Relaxed structures from a DFT study of interstitial W at the Frank partial of vacancy type in Si (Fd-3m)

They can include metastable forms and reference structures, such as a clean host or a free molecule. Learned potentials proposed many of the starting structures, and made any amorphous part.

The defect in the dipole's cell (Si616W, charge +1, net moment 1 μB), relaxed in r2SCAN:
617
Lattice="21.269 -20.057 -2.2998 19.0102 20.057 1.6686 0 0 15.3992" pbc="T T T"
Si 34.038 -6.052 -0.574
Si 34.047 -3.656 -0.589
Si 29.536 -3.284 -0.597
Si 36.281 -2.79 -0.604
Si 31.862 -7.056 -0.547
Si 22.996 -13.388 -0.356
Si 23.024 -11.038 -0.364
Si 29.715 -10.599 -0.446
Si 25.25 -10.173 -0.395
Si 25.276 -7.82 -0.4
Si 20.739 -7.3 -0.359
Si 27.462 -6.841 -0.442
Si 20.728 -4.995 -0.359
Si 27.46 -4.482 -0.432
Si 22.93 -4.225 -0.368
Si 18.605 -1.137 -0.382
Si 18.44 -17.278 -0.317
Si 20.713 -16.525 -0.333
Si 20.741 -14.175 -0.331
Si 16.191 -13.318 -0.286
Si 16.202 -10.956 -0.284
Si 18.484 -10.34 -0.324
Si 18.499 -8.022 -0.335
Si 14.021 -6.88 -0.29
Si 14.037 -4.545 -0.331
Si 16.344 -4.169 -0.348
Si 22.767 -1.947 -0.305
Si 11.762 -9.709 -0.182
Si 11.73 -7.321 -0.156
Si 24.893 -1.152 -0.214
Si 24.618 1.098 -0.171
W 29.186 1.324 -0.22
Si 7.359 -6.048 -0.077
Si 7.392 -3.632 -0.038
Si 9.662 -2.884 -0.044
Si 0.57 0.393 0.032
Si 2.819 -0.38 0.051
Si 7.313 0.439 0.134
Si 9.548 -0.348 0.242
Si 32.912 -2.872 1.336
Si 13.184 -1.368 1.268
Si 33.01 -0.43 1.256
Si 39.705 -0.38 1.32
Si 30.8 0.36 1.332
Si 37.458 0.394 1.306
Si 30.721 -6.328 1.382
Si 30.732 -3.895 1.358
Si 15.463 -1.138 1.423
Si 32.885 3.662 1.391
Si 32.927 6.08 1.433
Si 26.371 -13.258 1.54
Si 26.397 -10.882 1.526
Si 28.579 -9.884 1.486
Si 28.612 -7.495 1.479
Si 24.136 -7.126 1.534
Si 24.146 -4.792 1.545
Si 26.339 -3.817 1.518
Si 15.431 1.127 1.521
Si 30.598 2.963 1.505
Si 28.547 7.377 1.526
Si 28.519 9.763 1.533
Si 21.862 -17.287 1.589
Si 24.121 -16.489 1.577
Si 17.323 -14.121 1.63
Si 24.142 -14.127 1.566
Si 19.6 -13.42 1.599
Si 19.628 -11.08 1.596
Si 21.883 -10.31 1.566
Si 15.116 -10.087 1.648
Si 21.907 -7.975 1.561
Si 15.112 -7.744 1.63
Si 17.402 -7.239 1.592
Si 17.421 -4.942 1.577
Si 19.64 -4.226 1.568
Si 12.968 -3.654 1.593
Si 19.618 -1.921 1.553
Si 26.263 -1.488 1.634
Si 21.763 -1.149 1.608
Si 17.538 1.95 1.589
Si 23.951 4.199 1.635
Si 26.26 4.562 1.633
Si 26.263 6.904 1.602
Si 21.785 8.043 1.647
Si 21.8 10.361 1.648
Si 24.08 10.984 1.615
Si 24.095 13.346 1.628
Si 12.844 -10.634 1.725
Si 21.683 1.151 1.663
Si 17.358 4.228 1.67
Si 12.773 4.42 1.735
Si 19.557 5.008 1.656
Si 19.547 7.314 1.668
Si 14.991 7.807 1.711
Si 15.023 10.166 1.717
Si 17.25 11.043 1.687
Si 17.28 13.395 1.689
Si 19.535 14.188 1.667
Si 19.564 16.538 1.678
Si 21.837 17.293 1.667
Si 8.414 -6.988 1.833
Si 10.659 -6.365 1.794
Si 10.663 -3.946 1.839
Si 28.022 0.19 1.806
Si 23.822 1.934 1.788
Si 12.802 6.798 1.753
Si 10.566 10.595 1.772
Si 3.977 -3.549 1.916
Si 6.247 -2.8 1.905
Si 10.692 3.144 1.932
Si 6.23 3.66 1.938
Si 6.241 6.054 1.912
Si 8.419 7.054 1.878
Si 6.195 -0.388 2.034
Si 3.958 0.408 1.988
Si 3.995 2.801 1.951
Si 10.565 0.678 2.223
Si 29.781 -0.761 3.142
Si 12.606 -0.121 3.136
Si 36.284 -2.791 3.245
Si 36.337 -0.396 3.229
Si 34.109 0.405 3.205
Si 31.863 -7.059 3.307
Si 34.039 -6.053 3.275
Si 34.049 -3.658 3.261
Si 29.615 -3.196 3.306
Si 34.032 2.82 3.302
Si 36.302 3.571 3.282
Si 29.715 -10.6 3.405
Si 27.478 -6.801 3.415
Si 27.509 -4.425 3.428
Si 16.459 -1.901 3.368
Si 14.219 1.583 3.439
Si 29.612 4.046 3.414
Si 29.629 6.442 3.432
Si 31.878 7.038 3.37
Si 18.441 -17.277 3.533
Si 20.713 -16.523 3.517
Si 20.743 -14.173 3.519
Si 22.999 -13.384 3.494
Si 23.029 -11.032 3.487
Si 18.487 -10.336 3.526
Si 25.257 -10.162 3.456
Si 18.504 -8.017 3.513
Si 25.29 -7.803 3.453
Si 20.745 -7.292 3.489
Si 20.741 -4.984 3.488
Si 14.038 -4.545 3.52
Si 16.344 -4.169 3.501
Si 22.944 -4.207 3.473
Si 22.836 -1.922 3.504
Si 18.602 -1.137 3.466
Si 24.969 -1.112 3.539
Si 18.537 1.162 3.518
Si 25.174 7.775 3.534
Si 25.173 10.121 3.529
Si 27.444 10.683 3.476
Si 16.191 -13.317 3.563
Si 16.205 -10.954 3.565
Si 14.022 -6.878 3.56
Si 20.676 1.938 3.576
Si 27.324 3.681 3.561
Si 13.973 3.868 3.634
Si 20.655 4.244 3.573
Si 16.161 4.821 3.605
Si 22.874 4.966 3.567
Si 16.158 7.148 3.627
Si 22.886 7.264 3.567
Si 18.383 7.997 3.599
Si 18.402 10.33 3.606
Si 13.882 10.884 3.65
Si 20.655 11.101 3.579
Si 13.91 13.26 3.646
Si 20.682 13.44 3.586
Si 16.136 14.136 3.619
Si 22.959 14.145 3.561
Si 16.157 16.499 3.618
Si 18.414 17.3 3.607
Si 11.763 -9.707 3.667
Si 11.732 -7.321 3.693
Si 24.936 1.149 3.654
Si 27.236 1.367 3.708
Si 11.666 7.491 3.691
Si 11.703 9.88 3.69
Si 7.358 -6.048 3.774
Si 7.392 -3.632 3.813
Si 9.662 -2.884 3.806
Si 9.56 6.322 3.802
Si 2.82 -0.38 3.902
Si 0.573 0.393 3.884
Si 7.365 2.875 3.867
Si 9.548 3.891 3.851
Si 7.31 0.44 3.985
Si 9.546 -0.348 4.092
Si 30.774 0.361 5.032
Si 13.183 -1.368 5.118
Si 32.995 -0.435 5.102
Si 30.73 -6.345 5.246
Si 30.758 -3.926 5.218
Si 32.923 -2.875 5.189
Si 39.71 -0.38 5.174
Si 37.468 0.396 5.163
Si 32.892 3.661 5.243
Si 28.578 -9.884 5.336
Si 28.615 -7.495 5.33
Si 15.462 -1.138 5.271
Si 30.624 2.918 5.267
Si 32.927 6.082 5.278
Si 21.859 -17.287 5.441
Si 24.119 -16.489 5.427
Si 24.142 -14.126 5.417
Si 19.599 -13.421 5.449
Si 26.37 -13.257 5.39
Si 19.626 -11.082 5.446
Si 26.398 -10.881 5.376
Si 21.88 -10.314 5.416
Si 21.901 -7.982 5.41
Si 17.402 -7.239 5.44
Si 24.127 -7.136 5.384
Si 17.424 -4.941 5.425
Si 24.129 -4.808 5.393
Si 19.644 -4.224 5.414
Si 26.317 -3.857 5.372
Si 12.967 -3.654 5.442
Si 19.643 -1.919 5.384
Si 21.795 -1.15 5.423
Si 15.424 1.127 5.368
Si 17.529 1.951 5.434
Si 28.552 7.38 5.368
Si 28.522 9.76 5.387
Si 17.322 -14.123 5.479
Si 15.113 -10.091 5.497
Si 15.112 -7.747 5.479
Si 26.102 -1.563 5.513
Si 21.737 1.149 5.479
Si 17.358 4.229 5.517
Si 23.951 4.184 5.487
Si 26.248 4.578 5.472
Si 19.558 5.009 5.501
Si 26.268 6.912 5.45
Si 19.546 7.315 5.517
Si 21.783 8.044 5.495
Si 21.8 10.362 5.497
Si 17.25 11.043 5.537
Si 24.08 10.985 5.461
Si 24.094 13.346 5.476
Si 17.281 13.395 5.54
Si 19.535 14.187 5.517
Si 19.564 16.538 5.528
Si 21.837 17.294 5.517
Si 12.84 -10.64 5.573
Si 10.659 -6.365 5.643
Si 23.89 1.909 5.552
Si 12.774 4.421 5.585
Si 12.801 6.798 5.603
Si 14.991 7.807 5.561
Si 15.023 10.166 5.568
Si 10.566 10.594 5.623
Si 8.414 -6.99 5.684
Si 10.663 -3.947 5.688
Si 8.419 7.053 5.729
Si 3.976 -3.549 5.766
Si 6.247 -2.8 5.755
Si 27.727 0.142 5.756
Si 3.955 0.408 5.841
Si 3.994 2.801 5.802
Si 10.693 3.145 5.782
Si 6.23 3.66 5.789
Si 6.24 6.054 5.763
Si 6.194 -0.387 5.886
Si 10.565 0.678 6.072
Si 29.7 -0.671 6.851
Si 12.606 -0.123 6.986
Si 34.099 0.405 7.045
Si 34.041 -6.052 7.127
Si 34.055 -3.657 7.114
Si 29.59 -3.145 7.109
Si 36.286 -2.791 7.098
Si 36.329 -0.396 7.078
Si 36.302 3.57 7.133
Si 31.868 -7.065 7.166
Si 16.471 -1.9 7.21
Si 34.033 2.82 7.151
Si 29.625 3.988 7.227
Si 31.872 7.028 7.217
Si 22.997 -13.385 7.345
Si 23.028 -11.033 7.337
Si 29.715 -10.598 7.256
Si 25.257 -10.161 7.305
Si 25.29 -7.802 7.302
Si 20.737 -7.299 7.339
Si 27.48 -6.799 7.264
Si 20.73 -4.993 7.337
Si 27.512 -4.422 7.273
Si 16.345 -4.169 7.348
Si 22.93 -4.217 7.323
Si 18.618 -1.138 7.3
Si 18.55 1.161 7.348
Si 14.218 1.582 7.289
Si 29.628 6.406 7.26
Si 27.445 10.68 7.326
Si 18.433 -17.279 7.385
Si 20.709 -16.524 7.369
Si 20.741 -14.174 7.37
Si 16.186 -13.322 7.411
Si 16.2 -10.96 7.414
Si 18.482 -10.342 7.375
Si 18.498 -8.023 7.363
Si 14.021 -6.879 7.408
Si 14.039 -4.546 7.368
Si 22.763 -1.937 7.369
Si 24.87 -1.115 7.424
Si 20.692 1.936 7.386
Si 27.319 3.687 7.392
Si 20.651 4.242 7.418
Si 22.865 4.964 7.408
Si 22.887 7.262 7.411
Si 25.173 7.785 7.374
Si 18.383 7.997 7.448
Si 25.171 10.127 7.377
Si 20.655 11.101 7.428
Si 20.682 13.44 7.437
Si 22.958 14.145 7.41
Si 11.762 -9.711 7.514
Si 11.731 -7.323 7.542
Si 24.838 1.15 7.517
Si 13.975 3.868 7.483
Si 16.164 4.821 7.454
Si 16.158 7.148 7.477
Si 11.666 7.491 7.542
Si 11.704 9.881 7.543
Si 18.402 10.329 7.455
Si 13.882 10.884 7.5
Si 13.91 13.261 7.497
Si 16.136 14.135 7.47
Si 16.158 16.498 7.469
Si 18.415 17.3 7.458
Si 7.358 -6.047 7.622
Si 27.116 1.39 7.616
Si 7.392 -3.631 7.663
Si 9.662 -2.884 7.655
Si 0.568 0.393 7.742
Si 7.366 2.876 7.717
Si 9.548 3.891 7.702
Si 9.56 6.322 7.653
Si 2.817 -0.38 7.757
Si 7.313 0.44 7.835
Si 9.549 -0.348 7.942
Si 30.725 0.369 8.82
Si 32.957 -0.428 8.932
Si 30.73 -3.881 9.044
Si 32.91 -2.866 9.03
Si 13.193 -1.369 8.966
Si 39.695 -0.38 9.03
Si 37.442 0.394 9.021
Si 30.719 -6.318 9.084
Si 15.474 -1.138 9.117
Si 30.617 2.906 9.112
Si 32.885 3.655 9.092
Si 32.922 6.075 9.124
Si 26.37 -13.256 9.239
Si 26.397 -10.88 9.225
Si 28.577 -9.881 9.186
Si 28.614 -7.49 9.179
Si 24.122 -7.14 9.232
Si 24.12 -4.813 9.24
Si 26.309 -3.866 9.214
Si 19.612 -1.924 9.245
Si 15.434 1.127 9.211
Si 28.555 7.353 9.207
Si 28.525 9.744 9.232
Si 21.861 -17.287 9.289
Si 24.119 -16.489 9.276
Si 17.315 -14.128 9.329
Si 24.142 -14.126 9.266
Si 19.594 -13.425 9.299
Si 19.622 -11.086 9.295
Si 21.876 -10.318 9.266
Si 15.109 -10.097 9.346
Si 21.896 -7.985 9.26
Si 15.107 -7.752 9.328
Si 17.396 -7.244 9.29
Si 17.417 -4.946 9.275
Si 19.635 -4.229 9.264
Si 12.969 -3.654 9.292
Si 21.753 -1.15 9.29
Si 21.67 1.149 9.327
Si 17.541 1.948 9.271
Si 23.937 4.193 9.333
Si 26.236 4.595 9.295
Si 26.261 6.923 9.291
Si 21.784 8.04 9.341
Si 21.8 10.36 9.346
Si 24.078 10.989 9.309
Si 24.094 13.349 9.326
Si 12.835 -10.646 9.421
Si 26.066 -1.577 9.356
Si 23.802 1.924 9.399
Si 17.361 4.226 9.367
Si 12.775 4.419 9.434
Si 19.56 5.006 9.351
Si 19.547 7.313 9.365
Si 14.992 7.806 9.411
Si 15.024 10.166 9.418
Si 17.251 11.043 9.387
Si 17.281 13.395 9.391
Si 19.535 14.188 9.368
Si 19.563 16.538 9.38
Si 21.836 17.293 9.369
Si 8.415 -6.991 9.53
Si 10.66 -6.365 9.491
Si 10.665 -3.946 9.537
Si 12.803 6.796 9.452
Si 10.569 10.59 9.479
Si 3.977 -3.55 9.617
Si 6.247 -2.8 9.605
Si 27.681 0.131 9.575
Si 10.694 3.143 9.631
Si 6.23 3.66 9.639
Si 6.241 6.054 9.612
Si 8.419 7.054 9.579
Si 6.196 -0.387 9.735
Si 3.959 0.408 9.69
Si 3.995 2.801 9.651
Si 10.571 0.677 9.922
Si 29.664 -0.639 10.674
Si 12.615 -0.121 10.833
Si 36.275 -2.791 10.948
Si 36.284 -0.397 10.935
Si 34.03 0.397 10.906
Si 31.865 -7.064 10.997
Si 34.036 -6.05 10.974
Si 34.041 -3.652 10.96
Si 29.576 -3.125 10.958
Si 34.014 2.812 11.005
Si 36.29 3.565 10.987
Si 29.716 -10.603 11.101
Si 27.477 -6.794 11.114
Si 27.505 -4.413 11.12
Si 16.463 -1.902 11.068
Si 14.231 1.583 11.137
Si 29.611 3.961 11.09
Si 29.627 6.389 11.113
Si 31.869 7.02 11.065
Si 18.435 -17.279 11.232
Si 20.71 -16.524 11.217
Si 20.741 -14.174 11.218
Si 22.997 -13.385 11.194
Si 23.028 -11.033 11.186
Si 18.478 -10.346 11.225
Si 25.256 -10.16 11.155
Si 18.494 -8.026 11.213
Si 25.288 -7.8 11.15
Si 20.733 -7.303 11.188
Si 20.723 -4.996 11.187
Si 14.037 -4.547 11.219
Si 16.343 -4.171 11.2
Si 22.923 -4.221 11.173
Si 22.745 -1.943 11.226
Si 18.607 -1.139 11.166
Si 18.525 1.161 11.206
Si 20.66 1.939 11.245
Si 27.299 3.714 11.21
Si 25.168 7.792 11.218
Si 25.17 10.133 11.225
Si 27.445 10.678 11.168
Si 16.182 -13.328 11.263
Si 16.195 -10.964 11.264
Si 14.021 -6.881 11.259
Si 24.852 -1.115 11.273
Si 24.764 1.148 11.338
Si 13.976 3.866 11.333
Si 20.651 4.244 11.273
Si 16.164 4.818 11.304
Si 22.87 4.965 11.265
Si 16.16 7.146 11.326
Si 22.884 7.264 11.264
Si 18.385 7.995 11.298
Si 18.403 10.328 11.305
Si 20.656 11.1 11.277
Si 13.911 13.261 11.347
Si 20.682 13.439 11.286
Si 16.137 14.136 11.321
Si 22.959 14.144 11.261
Si 16.156 16.499 11.322
Si 18.413 17.3 11.31
Si 11.763 -9.711 11.362
Si 11.73 -7.322 11.391
Si 27.021 1.434 11.35
Si 11.669 7.485 11.392
Si 11.708 9.872 11.392
Si 13.884 10.883 11.351
Si 7.359 -6.049 11.471
Si 7.393 -3.632 11.511
Si 9.663 -2.884 11.505
Si 9.562 6.319 11.501
Si 2.82 -0.381 11.603
Si 0.572 0.393 11.586
Si 7.367 2.875 11.566
Si 9.549 3.889 11.55
Si 7.314 0.439 11.684
Si 9.55 -0.348 11.791
Si 30.638 0.333 12.725
Si 13.186 -1.367 12.817
Si 32.909 -0.436 12.829
Si 30.723 -6.341 12.921
Si 30.73 -3.915 12.872
Si 32.901 -2.877 12.889
Si 39.699 -0.38 12.869
Si 37.449 0.393 12.855
Si 28.579 -9.889 13.031
Si 28.613 -7.502 13.021
Si 15.465 -1.138 12.972
Si 30.597 2.915 13.015
Si 32.88 3.645 12.957
Si 32.913 6.069 12.975
Si 28.549 7.367 13.044
Si 21.861 -17.288 13.137
Si 24.12 -16.49 13.125
Si 24.141 -14.127 13.115
Si 19.597 -13.423 13.148
Si 26.37 -13.259 13.088
Si 19.624 -11.084 13.145
Si 26.396 -10.884 13.073
Si 21.878 -10.315 13.115
Si 21.897 -7.981 13.109
Si 17.397 -7.245 13.141
Si 24.125 -7.134 13.081
Si 17.417 -4.946 13.126
Si 24.12 -4.802 13.09
Si 19.637 -4.23 13.117
Si 26.309 -3.841 13.06
Si 12.968 -3.654 13.142
Si 19.62 -1.923 13.104
Si 15.433 1.127 13.071
Si 17.54 1.949 13.137
Si 26.252 4.614 13.129
Si 26.256 6.941 13.138
Si 28.523 9.756 13.079
Si 17.319 -14.124 13.179
Si 15.11 -10.098 13.197
Si 15.105 -7.751 13.179
Si 26.036 -1.544 13.226
Si 21.767 -1.15 13.158
Si 21.65 1.15 13.18
Si 23.781 1.928 13.246
Si 17.358 4.227 13.218
Si 23.95 4.196 13.196
Si 19.557 5.007 13.203
Si 19.547 7.314 13.217
Si 21.784 8.043 13.194
Si 21.799 10.361 13.197
Si 17.252 11.041 13.237
Si 24.08 10.984 13.163
Si 24.095 13.346 13.177
Si 17.282 13.394 13.24
Si 19.536 14.187 13.218
Si 19.564 16.537 13.229
Si 21.837 17.293 13.218
Si 12.831 -10.641 13.274
Si 10.66 -6.366 13.342
Si 27.609 0.237 13.265
Si 12.776 4.417 13.285
Si 12.804 6.794 13.303
Si 14.992 7.805 13.261
Si 15.025 10.165 13.268
Si 10.567 10.59 13.319
Si 8.414 -6.989 13.38
Si 10.664 -3.947 13.388
Si 8.42 7.051 13.426
Si 3.978 -3.55 13.466
Si 6.248 -2.8 13.454
Si 3.959 0.408 13.538
Si 3.995 2.8 13.5
Si 10.693 3.143 13.482
Si 6.231 3.659 13.487
Si 6.241 6.053 13.461
Si 6.197 -0.388 13.584
Si 10.567 0.678 13.772
Si 29.432 -0.92 14.304
Si 12.609 -0.121 14.685
Si 34.081 0.405 14.738
Si 36.318 -0.397 14.771
Si 36.3 3.568 14.835
Si 16.461 -1.9 14.918
Si 34.029 2.815 14.857
Si 31.876 7.022 14.92
Si 14.224 1.582 14.991
Si 29.67 4.028 14.953
Si 29.615 6.457 14.971
Si 27.444 10.681 15.02
Si 18.542 1.163 15.068
Si 26.809 1.501 15.093
Si 20.684 1.939 15.121
Si 27.319 3.753 15.056
Si 20.649 4.245 15.124
Si 22.865 4.969 15.116
Si 22.886 7.267 15.116
Si 25.174 7.779 15.084
Si 18.385 7.996 15.149
Si 25.171 10.124 15.081
Si 20.656 11.1 15.129
Si 20.683 13.439 15.136
Si 22.959 14.144 15.111
Si 13.975 3.867 15.185
Si 16.163 4.82 15.155
Si 16.159 7.146 15.177
Si 11.667 7.491 15.24
Si 11.704 9.881 15.239
Si 18.403 10.328 15.156
Si 13.882 10.885 15.199
Si 13.908 13.263 15.194
Si 16.135 14.136 15.169
Si 16.155 16.499 15.168
Si 18.412 17.3 15.157
Si 7.366 2.875 15.416
Si 9.548 3.891 15.4
Si 9.56 6.322 15.351
